Calculated properties

Compound  Symmetry  Case  measured  Theory  Result
CaMnF₆  #148  -  a = 5.21, c = 14.13 Å (LiSbF6 type)  PBEsol  lattice constant a 5.391 Å; lattice constant c 14.03 Å
V5Si  Cmmm  -  -  r2SCAN  lattice constant a 4.077 Å; lattice constant b 12.28 Å; lattice constant c 3.120 Å; density 6.013 g/cm³; mean distance to the nearest neighbour 2.536 Å; shortest distance between two atoms 2.504 Å
Ca3Mg2Al  Cmmm  -  -  r2SCAN  lattice constant a 5.417 Å; lattice constant b 16.30 Å; lattice constant c 7.926 Å
Ta3VCr7Al  P3m1  -  -  r2SCAN  lattice constant a 4.857 Å; lattice constant c 7.975 Å
V4Ru3Co  P4/mmm  -  -  r2SCAN  lattice constant a 2.985 Å; lattice constant c 11.75 Å
La₂YNi₂B₂N₃  #139  -  -  r2SCAN  lattice constant a 3.680 Å; lattice constant c 19.73 Å
SiO2  C2/m  S substituting for O (site 2 of 8), 1 in 24  -  HSE06  lattice constant a 10.69 Å; lattice constant b 14.99 Å; lattice constant c 8.831 Å; mean distance from the doped site to its 2 nearest neighbours 2.105 Å; change in volume per atom 1.247 %
La2Ag2O5  C2/m  -  -  r2SCAN  lattice constant a 13.16 Å; lattice constant b 4.236 Å; lattice constant c 5.241 Å